DFT results

## P at the Σ5 symmetric tilt grain boundary on the (210) plane with [001] tilt axis in fcc Rh, solute in its most stable interstitial site, area per solute 0.81 nm²
r²SCAN results
remark: this method missed its lab check
impurity segregation energy with respect to the substitutional position in bulk Rh (negative = attractive): -1.89 eV